We ran r2SCAN on r2SCAN+rVV10 geometries on a Ta atom (bonded to 5 Cl, and to N of the surface) of intact adsorbed TaCl5 on β-Si3N4 (0001) facet functionalized with NH2 at 6.0/nm² and NH at 6.0/nm² (adsorbed at an areal density of 0.67/nm²) (remark: a bond of the surface opens; less sure, as electrons probably drifted into a level that the hole pulls down) and found that its final-state partial charge on Ta from Bader analysis, including the charge of the core hole is 2.28 e and its Bader electrons gained by the adsorbate upon core-hole creation (overestimates the charge transfer) is 0.47.
When Ta migration by the vacancy mechanism in W2N (space group I41/amd) (on W's site, paired with a vacancy of W) is calculated with r²SCAN, the QTAIM (Bader) net atomic charge of Ta at the saddle point is 1.29 e, the m_Ta at the TS is 0.0 μB, the relaxation volume at the saddle point is 4.4 Å^3, the minimum Ta-N distance at the transition state is 2.14 angstrom and the minimum Ta-W distance at the transition state is 2.67 angstrom.
We ran r2SCAN+rVV10 on Ta (single atom) / free-standing pristine 1L 1H-WS2 (relaxed adsorption geometry) and found that its atoms-in-molecules (AIM) charge on Ta is 0.92 e, its Hirshfeld-partitioned spin magnetization on Ta is 2.83 μB, its M_tot is 5 μB, its nearest-neighbor Ta–S distance is 2.39 angstrom and its nearest-neighbor Ta–W distance is 3.06 angstrom.
We ran r2SCAN+rVV10 on one Ta atom on a free-standing octahedral (1T) PtSe2 monolayer missing one Se atom from its upper face (binding site reached from above the sheet) and found that its atoms-in-molecules (AIM) charge on Ta is 1.45 e, its Hirshfeld-partitioned spin magnetization on Ta is 0.92 μB, its M_tot is 1 μB and its nearest-neighbor Ta–Pt distance is 2.45 angstrom.